Calculated properties

Crystal & Case & Theory & Remark & Result \\
\hline
SiH2(NMe2)2 adsorbed on amorphous HfO2 with 6.7 OH per nm² & coverage 0.84 per nm², intact & HSE06-D3//r2SCAN+rVV10 & not checked against measurements; one small patch, and a learned potential made the glass & adsorption energy (negative if bound) -1.28 eV \\
SnMe4 adsorbed on α-cristobalite SiO2(101) with 4.9 single silanols per nm² & 0.61 intact molecules per nm² & r2SCAN+rVV10 & this method missed its lab check & adsorption energy (negative if bound) -0.50 eV \\
Ru(dmpd)2 adsorbed on Ru(0001) precovered with 5.0 H per nm² & 1.59 nm² cell, dmpd: 2,4-dimethylpentadienyl & r2SCAN+rVV10//rev-vdW-DF2 & the same calculation in rev-vdW-DF2 missed its lab check on clean surfaces; the search may have missed a lower arrangement of the layer & adsorption energy E_ads (negative = bound) -1.22 eV; E_ads − E_ads(clean surface), positive if weaker 0.31 eV \\
Sn(NMe2)4 adsorbed on Si(100)-(2×1), with one H on each dimer atom & 0.85 intact molecules per nm² & HSE06-D3//r2SCAN+rVV10 & not checked against measurements; at best metastable, as a reacted form is lower in r2SCAN+rVV10 & adsorption energy (negative if bound) -0.80 eV \\
O₃ on bare alpha-Al₂O₃(0001) & 0.73 intact molecules per nm² & rev-vdW-DF2//r2SCAN+rVV10 & - & adsorption energy (negative if bound) -1.13 eV \\
(CH₃)₃CN-precovered Mo(110) (1.7 (CH₃)₃CN per nm²) with adsorbed SiH₄ & cell cross-section 1.75 nm^2 & rev-vdW-DF2 & this method missed its lab check on clean surfaces; an adsorbed state may be short-lived; it may split as it lands & adsorption energy E_ads (negative = bound) -2.58 eV \\